Computed values

## Co2HfSi [#194]
r2SCAN results
magnetic moment per atom: 0.00 μB per atom